| Formula | Space group | Functional | Wavenumber of the lowest-lying optical phonon at the Brillouin zone centre (negative if imaginary) [cm⁻¹] |
|---|---|---|---|
| InAlO3 | Imma, #74 | SevenNet-0 (machine-learned potential) | 36.54 |